First-principles data

CsEuBi in P4/nmm, #129, Mössbauer hyperfine parameters of 151Eu by r2SCAN+rVV10 → isomer shift against EuF3 (Eu) -9.7 mm/s, quadrupole coupling (Eu) 7.47 mm/s, field gradient Vzz (Eu) 5.94 ×10²¹ V/m², field gradient's asymmetry (Eu) 0.00
NaEuAlH6 in F-43m, #216, Mössbauer hyperfine parameters of 151Eu by r2SCAN → isomer shift against EuF3 (Eu) -13.4 mm/s, quadrupole coupling (Eu) 0.00 mm/s
LiEu2Pd4Si3 in P-4m2, 151Eu Mössbauer spectrum by r2SCAN → isomer shift against EuF3 (Eu) -7.8 mm/s, quadrupole coupling (Eu) -6.02 mm/s, field gradient Vzz (Eu) -4.79 ×10²¹ V/m², field gradient's asymmetry (Eu) 0.01
EuCm3(PO4)4 in Cm, #8, Mössbauer hyperfine parameters of 151Eu by r2SCAN → isomer shift against EuF3 (Eu) 0.2 mm/s
Eu2BN2Cl in R-3m, 151Eu Mössbauer spectrum by r2SCAN → isomer shift against EuF3 (Eu) -11.3 mm/s, quadrupole coupling (Eu) 24.68 mm/s, field gradient Vzz (Eu) 19.6 ×10²¹ V/m², field gradient's asymmetry (Eu) 0.00
EuAu2In4 in Pnma, #62, Mössbauer hyperfine parameters of 151Eu by r2SCAN → isomer shift against EuF3 (Eu) -10.8 mm/s, quadrupole coupling (Eu) 9.91 mm/s, field gradient Vzz (Eu) 7.89 ×10²¹ V/m², field gradient's asymmetry (Eu) 0.52
EuF2 in Fm-3m, #225, Mössbauer hyperfine parameters of 151Eu by r2SCAN → isomer shift against EuF3 (Eu) -15.1 mm/s, quadrupole coupling (Eu) 0.00 mm/s
CaEuRh2Sn4 in Amm2, 151Eu Mössbauer spectrum by r2SCAN → isomer shift against EuF3 (Eu) -8.7 mm/s, quadrupole coupling (Eu) -13.75 mm/s, field gradient Vzz (Eu) -10.9 ×10²¹ V/m², field gradient's asymmetry (Eu) 0.88
BaEuZn2O2Se2 in P3m1, #156, Mössbauer hyperfine parameters of 151Eu by r2SCAN → isomer shift against EuF3 (Eu) -11.7 mm/s, quadrupole coupling (Eu) 24.39 mm/s, field gradient Vzz (Eu) 19.4 ×10²¹ V/m², field gradient's asymmetry (Eu) 0.00
EuY2Te4 in P2/m, 151Eu Mössbauer spectrum by r2SCAN+rVV10 → isomer shift against EuF3 (Eu) -11.6 mm/s, quadrupole coupling (Eu) -5.87 mm/s, field gradient Vzz (Eu) -4.67 ×10²¹ V/m², field gradient's asymmetry (Eu) 0.27
LaEuTe2 in R-3m, #166, Mössbauer hyperfine parameters of 151Eu by r2SCAN+rVV10 → isomer shift against EuF3 (Eu) -11.8 mm/s, quadrupole coupling (Eu) 0.09 mm/s
Sr2EuCu2GaO7 in Ima2, #46, Mössbauer hyperfine parameters of 151Eu by r2SCAN → isomer shift against EuF3 (Eu) 0.3 mm/s